First-principles data

crystal & system & functional & result \\
\hline
bare anatase TiO2(101) & recoil ejection of O from the surface, kick along the outward normal to the O atom, which has 2 O-Ti bonds to the surface and is outermost, 1.16 nm² cell at 0 K, one trajectory after a recoil of 9.947 eV & r²SCAN molecular dynamics & force pulling the O back (at 5.09 fs) 5.96 eV/Å; force pulling the O back (at 11.2 fs) 4.97 eV/Å; force pulling the O back (at 18.98 fs) 2.54 eV/Å; force pulling the O back (at 26.69 fs) 1.89 eV/Å; force pulling the O back (at 37.64 fs) 1.26 eV/Å; force pulling the O back (at 52.86 fs) 0.63 eV/Å \\
α-phase MoO₃(010), bare & recoil ejection of O from the surface, single recoil event of 10.34 eV, O knocked outward at 0° to the surface normal, starting 1.95 Å below the highest atom, 2 O-Mo bonds to the substrate, 1.29 nm² supercell at 0 K & r²SCAN molecular dynamics & force pulling the O back (at 61.06 fs) 0.64 eV/Å; force pulling the O back (at 82.06 fs) 0.14 eV/Å; force pulling the O back (at 105.27 fs) -0.06 eV/Å; force pulling the O back (at 125.55 fs) -0.02 eV/Å; force pulling the O back (at 149.55 fs) 0.02 eV/Å \\